Computed values

Formula & Space group & System & Theory & Remark & Result \\
\hline
titanium vanadium oxide Ti$_{2}$V$_{4}$O$_{9}$ & P$\bar{3}$c1 & - & r2SCAN+U & - & calculated Kane energy of the transition across the least direct gap 0.37 eV; calculated height of the onset of absorption above the band gap 0.00 eV; birefringence at 589 nm 1.106; refractive index at 589 nm 2.19 \\
LaY3Se6 & P21/m & - & derived from AMSET without the carriers' screening of phonons (r2SCAN's bands fitted to HSE06's, with spin-orbit coupling), and from the phonons' Boltzmann equation (r2SCAN+rVV10) & - & peak figure of merit with electrons at 600 K for the lattice scaled from 300 K 0.127 \\
nickel platinum boride Ni$_{3}$Pt$_{2}$B$_{2}$ & C2/m & - & DFT-r2SCAN & - & net magnetic moment 0.0 μB per atom \\
ZnGaAsS & R3m & - & r2SCAN+rVV10 & - & shear modulus 41 GPa; Young's modulus 105 GPa \\
Ag$_{2}$Ga$_{2}$TeS$_{3}$ & C2 & temperature: 300 & Boltzmann equation in PET-MAD, on a structure that the potential relaxed and DFT didn't & - & share of the lattice thermal conductivity that is tunnelling between modes at 300 K by the Boltzmann equation in a learned potential 17.10 %; share of the heat-carrying phonons' scattering that is by four-phonon collisions at 300 K by the Boltzmann equation in a learned potential 23.8 %; free path beyond which half of the heat is carried at 300 K by the Boltzmann equation in a learned potential 7.5 nm; lattice thermal conductivity along a at 300 K by the Boltzmann equation in a learned potential 0.69 W/(m K); lattice thermal conductivity along b at 300 K by the Boltzmann equation in a learned potential 0.65 W/(m K); lattice thermal conductivity along c at 300 K by the Boltzmann equation in a learned potential 0.73 W/(m K) \\
calcium magnesium selenide Ca$_{3}$MgSe$_{4}$ & Cmmm & (021) slab & DFT-r2SCAN & - & ionization potential 5.1 eV \\
lanthanum iridium iodide La$_{4}$Ir$_{2}$I$_{3}$ & P$\bar{3}$m1 & - & vdW-DF3-opt2 & - & density 7.44 g/cm³; energy above competing phases 27 meV/atom; states at Fermi level 0.61 per eV per atom \\
titanium tantalum selenide TiTaSe & P4/nmm & - & r2SCAN+rVV10 & - & volume 18 Å³ per atom \\
Ga$_{2}$GeSe & I$\bar{4}$2d & - & Boltzmann equation in the hybrid HSE06 & - & share of the lattice thermal conductivity that is tunnelling between modes at 300 K by the Boltzmann equation in HSE06 2.09 %; ratio of the best direction's lattice thermal conductivity to the worst's at 300 K by the Boltzmann equation in HSE06 1.02; lattice thermal conductivity in its worst direction at 300 K by the Boltzmann equation in HSE06 8.99 W/(m K); mean width of the phonons, as a share of their frequency, at 300 K by the Boltzmann equation in HSE06 1.26 %; mean lattice thermal conductivity at 300 K by the Boltzmann equation in HSE06 9.11 W/(m K); mean lattice thermal conductivity in HSE06 at 300 K in grains of 20 nm 2.57 W/(m K) \\
Hf-Ni-Ir compound Hf$_{4}$NiIr & I422 & - & Meep, on r2SCAN & - & wire-grid extinction ratio at 248 nm 29.7 dB; wire-grid transmittance at 248 nm 46 % \\
GaPO$_{4}$ & I$\bar{4}$ & - & DFT-r2SCAN & - & highest vibration at Γ, without the longitudinal shift 1065 cm⁻¹; strongest Raman line between 120 and 400 cm⁻¹ 348 cm⁻¹; scattering efficiency of the strongest Raman line between 120 and 400 cm⁻¹ 32.2 10⁻⁹ per cm and steradian; share of the strongest Raman line between 120 and 400 cm⁻¹ in the spectrum's area 20 %; scattering efficiency of all the Raman lines between 120 and 400 cm⁻¹, longitudinal ones aside 54.3 10⁻⁹ per cm and steradian \\
FeAsS & P21/c & wavelength: 850, thickness: 2000, diameter: 20, bias: 3, gap: HSE06, bands: semilocal & a photodiode's simulation (drift-diffusion, with HSE06's gap and AMSET on r2SCAN's bands) & - & quantum efficiency at 850 nm 0.00 %; bandwidth-efficiency product 0.00 GHz \\
Sr3Pt2 & R-3 & - & G₀W₀@r2SCAN & - & lifetime of electrons at 2 eV by G0W0 3.9 fs; inelastic mean free path of electrons at 2 eV by G0W0 0.7 nm; inelastic mean free path of electrons at 5 eV by G0W0 0.4 nm; lifetime of holes at 2 eV by G0W0 11.4 fs; inelastic mean free path of holes at 2 eV by G0W0 0.7 nm \\
Al10Re2Th & #63 & - & DFT-r2SCAN & - & spin polarisation of the current, negative for the minority spin 0.00 %; lowest plasma frequency of any direction 2.09 eV; highest plasma frequency of any direction 2.50 eV; resistivity times mean free path 27.4 10⁻¹⁶ Ω m²; resistivity times mean free path, along the best axis 24.6 10⁻¹⁶ Ω m²; resistivity times mean free path, along the worst axis 30.9 10⁻¹⁶ Ω m² \\
indium titanium selenide InTi$_{3}$Se$_{6}$ & Cm & - & r2SCAN+rVV10, for the best-conducting or the mean polarisation & above a zero of ε1 at 0.55 eV that is too damped to count & energy of the lowest plasmon for the best-conducting or the mean polarisation 18.24 eV \\
thallium thorium vanadium telluride TlThVTe$_{5}$ & Pmma & - & DFT-r2SCAN & - & net magnetic moment 0.0 μB per atom \\
strontium lanthanum oxide Sr$_{2}$La$_{2}$O$_{5}$ & C2/c & (13$\bar{2}$) slab & DFT-r2SCAN & - & ionization potential 3.8 eV \\
scandium thallium sulfide Sc$_{2}$TlS & R$\bar{3}$m & - & DFT-r2SCAN & - & net magnetic moment 0.0 μB per atom \\
bismuth indium sulfide BiInS$_{3}$ & P2$_{1}$/m & - & vdW-DF-cx & - & density 5.66 g/cm³ \\
Ti$_{4}$SiN$_{3}$ & P6$_{3}$/mmc & - & anisotropic Eliashberg theory in r2SCAN & - & superconducting temperature by anisotropic Eliashberg theory in r2SCAN, with any correction for spin-orbit coupling 7.1 K \\
potassium copper telluride KCuTe & P6$_{3}$/mmc & - & Boltzmann equation in r2SCAN & - & share of the lattice thermal conductivity that is tunnelling between modes at 300 K by the Boltzmann equation in r2SCAN 2.12 %; ratio of the best direction's lattice thermal conductivity to the worst's at 300 K by the Boltzmann equation in r2SCAN 3.33; lattice thermal conductivity in its worst direction at 300 K by the Boltzmann equation in r2SCAN 1.11 W/(m K); mean width of the phonons, as a share of their frequency, at 300 K by the Boltzmann equation in r2SCAN 2.17 %; mean lattice thermal conductivity at 300 K by the Boltzmann equation in r2SCAN 2.83 W/(m K) \\
Ruddlesden-Popper Sr2TiO4 & I4/mmm & - & an optimally tuned hybrid (PBE-based, with a spin-orbit correction) & - & calculated excess of the least direct gap over the band gap, by the optimally tuned hybrid 0.16 eV \\
YCuTe2 & P2/m & - & DFT-r2SCAN & - & volume 28 Å³ per atom \\
chromium selenide Cr$_{5}$Se$_{8}$ & C2/m & (31$\bar{2}$) slab & DFT-r2SCAN & - & surface energy 0.5 J/m² \\
SrSeO4 & P21/c & - & BSE on r2SCAN & - & linear dichroism of the O K edge 4.96 Mb; depth of the O K edge's first peak under the conduction band by the Bethe-Salpeter equation 3.2 eV \\
palladium bismuth arsenide Pd$_{4}$BiAs$_{3}$ & Imm2 & - & r2SCAN+rVV10 & - & formation energy -0.3 eV per atom \\
strontium gallium germanide SrGa$_{3}$Ge & I4mm & - & DFT (LDA) & - & bulk modulus 62 GPa \\
barium scandium oxide Ba$_{2}$Sc$_{2}$O$_{5}$ & Ima2 & carriers: electrons & HSE06 with spin-orbit coupling where it matters, at 300 K & - & density-of-states mass of the electrons in HSE06 0.72 mₑ \\
barium indium oxide BaInO$_{3}$ & Pm$\bar{3}$m & (100) slab & DFT-r2SCAN & - & surface energy 0.9 J/m² \\
gadolinium molybdenum oxide Gd$_{2}$MoO$_{6}$ & C2/c & temperature: 300, grain: 20, mass of: Gd, mass: 88.9 & Boltzmann equation in r2SCAN+U, with Gd's mass set to 88.9 & without scattering by spins & mean lattice thermal conductivity at 300 K by the Boltzmann equation in r2SCAN+U, with one element's mass changed 2.91 W/(m K); lattice thermal conductivity in its best direction at 300 K by the Boltzmann equation in r2SCAN+U, with one element's mass changed 3.53 W/(m K); lattice thermal conductivity in its worst direction at 300 K by the Boltzmann equation in r2SCAN+U, with one element's mass changed 2.50 W/(m K); ratio of the best direction's lattice thermal conductivity to the worst's at 300 K by the Boltzmann equation in r2SCAN+U, with one element's mass changed 1.41; mean lattice thermal conductivity with one isotope of each element at 300 K by the Boltzmann equation in r2SCAN+U, with one element's mass changed 2.92 W/(m K); lattice thermal conductivity along a at 300 K by the Boltzmann equation in r2SCAN+U, with one element's mass changed 2.70 W/(m K) \\
calcium rhodium germanide CaRh$_{3}$Ge$_{7}$ & R$\bar{3}$c & (11$\bar{2}$6) slab & r2SCAN+rVV10 & - & surface energy 1.4 J/m² \\
hafnium platinum nitride Hf$_{3}$PtN & Pnma & (210) slab & DFT-r2SCAN & - & work function 3.7 eV \\